compound  symmetry  method  result
MoTi2S4Se2  Cm  r2SCAN+D3(BJ)  DOS within ~0.2 eV of E_F 0.506 states/eV per atom
Ga2CrTi2  P4/mbm  optB86b-vdW  DOS within ~0.2 eV of E_F 0.913 states/eV per atom; spin polarisation near the Fermi level -46.94 %; highest spin moment of any atom 2.074 Bohr magnetons